{"formula": "thermal ALD of Rh on Rh(211) using Rh(EtCp)(COD) followed by H₂", "case": "doses: 10 Pa for 2 s then 100 Pa for 10 s, with 5 s purges, cod: 1,5-cyclooctadiene", "xc": "a mean-field microkinetic model on rev-vdW-DF2 (worse than guessing on published processes)", "remark": "this model missed its lab check; every site acts as a step edge in the model; the precursor already loosens a ligand as it lands; the model has no sink for the precursor's carbon, so any that stays limits growth; self-limited growth", "net growth per cycle of rhodium at a deposition temperature of 400 °C [atoms/nm²]": 1.1}